Computed values

According to GGA-PBEsol, the (001) surface of rutile MoO2 in P4_2/mnm (4.7 Å thick) has a γ_surf of 1.48 J/m2.